BaAlH5 (space group Pmn21) by DFT (r2SCAN) -> net magnetic moment 0.00 μB/atom
MnGa(11-20) surface (space group No. 166) by DFT (r2SCAN) -> adsorption energy of whole NH3 in r2SCAN -0.94 eV
SrZn2O3 (space group Immm) by hybrid DFT (HSE06) -> calculated least direct gap 3.62 eV, calculated band gap with spin-orbit coupling 2.98 eV, density 5.96 g/cm³, energy above competing phases 45 meV/atom
ZrSnO4 (space group No. 65), Ni replacing Sn by r2SCAN, against HSE06's band edges -> defect's donor level, below the conduction-band bottom 3.52 eV, defect's acceptor level, above the valence-band top 1.60 eV, defect's deepest level, from the nearer band edge 1.89 eV